DFT results

Calculations on monoclinic Ir5RhSi4 in C2/m, No. 12 (+3.6% biaxial (001) strain at constant perpendicular cell length) with optB88-vdW yield a calculated VBM–CBM gap of 0.00 eV.